TaNb₂W [#225]
functional: r2SCAN
states at the Fermi level: 1.01 per eV per atom